Rb2NiS2 [Immm] was studied in r2SCAN, where its volume equals 24.9 Å³ per atom. Y₅Cu₄Al [P4/mmm] was studied in MACE-MPA-0 (machine-learned potential), where its volume equals 21.8 Å³ per atom.